| Crystal | Space group | Method | Result |
|---|---|---|---|
| Mo4O11 | Pc | r2SCAN+U | hole mass (along b) 0.87 m_e; hole mass (along a) 1.3 m_e |
| MnH2I2 | C2/m | r2SCAN+U+rVV10 | hole mass (along a) 1.3 m_e; hole mass (along b) 1.3 m_e |
| Ba(OH)Cl·4H2O | P-1 | r2SCAN+rVV10 | hole mass (at 15° from a) 5.1 m_e; hole mass (at 12° from [1−1−1]) 16 m_e; hole mass (at 7° from [01−1]) 24 m_e |
| Gd3CI3 | P2_1/m | r2SCAN+rVV10 | hole mass (along b) 0.23 m_e; hole mass (at 3° from a) 4.4 m_e; hole mass (at 3° from the normal to the ab plane) 7.5 m_e |